DFT results

The reaction N-ZrCl2(NH2)* + NH3 → N-ZrCl(NH2)2* + HCl (co-reactant's ligand exchange; following N-H* + ZrCl4 → N-ZrCl3* + HCl and then N-ZrCl3* + NH3 → N-ZrCl2(NH2)* + HCl; the grafted Zr is bonded to one N and three NH2 of the surface) on β-phase Si3N4(0001) at coverages of 6.0 NH2 nm⁻² and 6.0 NH nm⁻² (1.50 nm² surface cell) was studied in transition-state theory on rev-vdW-DF2//r2SCAN+rVV10 (remark: r2SCAN+rVV10 missed its lab check on barriers; the products lie above the transition state), where its log10 of the reaction rate per free site (s⁻¹) from the gas phase at 1 Torr and 100 °C equals -5.0, its log10 of the reaction rate per free site (s⁻¹) from the gas phase at 1 Torr and 200 °C equals -3.6, its log10 of the reaction rate per free site (s⁻¹) from the gas phase at 1 Torr and 300 °C equals -2.6, its log10 of the reaction rate per free site (s⁻¹) from the gas phase at 1 Torr and 400 °C equals -2.0, its log10 k for the surface reaction of the adsorbed reactant (k in s⁻¹, 100 °C) equals -1.1 and its log10 k for the surface reaction of the adsorbed reactant (k in s⁻¹, 200 °C) equals 1.4. Within transition-state theory on rev-vdW-DF2//r2SCAN+rVV10, the reaction O-H* + ZnMe2 → O-ZnMe* + CH4 (first ligand exchange) on monoclinic HfO2(-111) hydroxylated to 2.3 terminal OH/nm² and 2.3 bridging OH/nm² (1.31 nm² surface cell) (remark: r2SCAN+rVV10 missed its lab check on barriers; the reference surface relaxed to a lower form) is found to have a log10 of the reaction rate per free site (s⁻¹) from the gas phase at 1 Torr and 100 °C of 2.1, a log10 of the reaction rate per free site (s⁻¹) from the gas phase at 1 Torr and 200 °C of 1.8, a log10 of the reaction rate per free site (s⁻¹) from the gas phase at 1 Torr and 300 °C of 1.7, a log10 of the reaction rate per free site (s⁻¹) from the gas phase at 1 Torr and 400 °C of 1.6, a log10 k for the surface reaction of the adsorbed reactant (k in s⁻¹, 100 °C) of 3.5 and a log10 k for the surface reaction of the adsorbed reactant (k in s⁻¹, 200 °C) of 5.7. The reaction OH* + NH3 → NH2* + H2O (surface group's replacement) on hydroxylated (010) surface of β-Ga2O3 with terminal and bridging OH densities of 5.8 and 5.8 nm⁻², respectively (surface cell area 1.37 nm²) was studied in transition-state theory on HSE06-D3(BJ)//r2SCAN+rVV10 (remark: not checked against measurements; the barrier may be largely the molecule's release from another site; the products lie above the transition state), where its log10 of the reaction rate per free site in s⁻¹ from the gas at 1 Torr and 200 °C equals 2.4, its log10 of the reaction rate per free site in s⁻¹ from the gas at 1 Torr and 300 °C equals 2.4, its log10 of the reaction rate per free site in s⁻¹ from the gas at 1 Torr and 400 °C equals 2.4, its log10 k (s⁻¹) for barrier crossing from the adsorbed state, 100 °C equals 0.3, its log10 k (s⁻¹) for barrier crossing from the adsorbed state, 200 °C equals 3.0 and its log10 k (s⁻¹) for barrier crossing from the adsorbed state, 300 °C equals 4.7. Within transition-state theory on RPBE//r2SCAN+rVV10, the reaction GeH4(g) → GeH3* + H* (dissociative adsorption; GeH3 goes to the In rest atom and H to the In adatom) at an adatom and the nearest rest atom (bare In and bare In) on 2×2 In adatom structure of clean InN(0001) (surface cell area 1.30 nm²) (remark: r2SCAN+rVV10 missed its lab check on barriers; its electronic state is in doubt; the path was followed in a higher electronic state) is found to have a log10 of the reaction rate per free site in s⁻¹ from the gas at 1 Torr and 400 °C of -2.4, a log10 of the reaction rate per free site in s⁻¹ from the gas at 1 Torr and 550 °C of -1.2 and a log10 of the reaction rate per free site in s⁻¹ from the gas at 1 Torr and 700 °C of -0.4.